Calculated properties

Sr₂SI₂ [Ibam] was studied in GGA-PBE, where its effective mass of electrons equals 0.33 m_e.